Simulation summary

Q: What does GGA-PBE give for orthorhombic Ba$_{2}$Zn$_{3}$O$_{5}$ (barium zinc oxide) (Immm) (at 4 GPa)?
A: The a-axis length is 3.608 Å, the b is 4.272 Å, the c-axis lattice parameter is 18.50 Å, the density is 6.416 g/cm3 and the mean nearest-neighbor separation is 2.156 Å.

Task: estimate the PBE+U result for monoclinic Ba$_{2}$PdNiF$_{9}$ (barium palladium nickel fluoride) (P2$_{1}$).
Answer: mean atomic volume 15.4 A^3/atom

Q: What does mBJ give for rhombohedral ordered Hf$_{0.5}$Zr$_{0.5}$O$_{2}$ (R$\bar{3}$m)?
A: The theoretical band gap E$_{g}$ is 4.68 eV.

Q: What does r²SCAN give for monoclinic ordered CdS$_{0.5}$Se$_{0.5}$ (Cm) (Cm order with 56% unlike pairs)?
A: The mean atomic volume is 27.1 A^3/atom.

Task: estimate the GGA-PBEsol result for HfAgGe (I4/mmm).
Answer: mean atomic volume 17.6 A^3/atom

Task: estimate the GGA-PBEsol result for hexagonal K$_{5}$NaSe$_{3}$ (potassium sodium selenide) (P$\bar{6}$2m) (on the lattice of K5AgSe3).
Answer: mean nearest-neighbor separation 3.045 Å and average distance from the Na site to its 3 nearest neighbors 2.700 Å

Q: What does GGA-PBE give for K3TaNb2O9 (Cm) (remark: doubtful: it includes the strain energy of another functional's geometry)?
A: The formation energy is -2.58 eV/atom.

Task: estimate the GGA-PBE result for low quartz (O$_{2}$Si) (-0.5% biaxial strain in the (0001) plane).
Answer: ε$_{⊥}$ (normal to the (0001) plane) 0.098 %

Task: estimate the LDA result for cubic O$_{3}$PbZr (Pm$\bar{3}$m).
Answer: formation energy -2.78 eV/atom

Task: estimate the PET-OMAD-S (machine-learned potential) result for Ga3P2Sb (I-4m2) (on the lattice of Ga3As2Sb).
Answer: bulk modulus B 44 GPa

Task: estimate the GGA-PBEsol result for hexagonal ordered Ta$_{0.5}$Nb$_{0.5}$N (P$\bar{6}$m2).
Answer: density of electronic states g(E) within roughly 0.2 eV on either side of the Fermi level 0.196 states/eV per atom and average electron speed at the Fermi level 4.352 10⁵ m/s

Task: estimate the HSE06@PBE result for monoclinic Sn$_{3}$CdO$_{4}$ (tin cadmium oxide) (C2/m).
Answer: theoretical minimum direct band gap 1.869 eV